First-principles data

DD-PBE0 on HSE06 geometries gives Sn on Si's site next to Te on Si's site in diamond cubic Si (Fd-3m) (charge +1, spin 1/2, about C3v symmetry, nucleus: Si with 4 Si at 2.35 to 2.36 Å, 4.47 Å from the atom with the most spin, mean of 3 alike) (remark: probably depends on the cell's size; the isotropic part lacks core polarization) an isotropic hyperfine constant a(²⁹Si) of -17.4 MHz and an anisotropic part b of the silicon-29 hyperfine interaction (where A∥ = a + 2b) of 0.09 MHz.
DFT-HSE06 gives an Au_Si center in zinc-blende SiC (3C polytype, charge 0, spin 3/2, about Td symmetry, nucleus: Si with 4 C at 1.89 Å, 5.34 Å from the atom with the most spin, mean of 12 alike) (remark: the isotropic part lacks core polarization) an isotropic hyperfine constant a(²⁹Si) of 0.48 MHz and an anisotropic part b of the silicon-29 hyperfine interaction (where A∥ = a + 2b) of -0.05 MHz.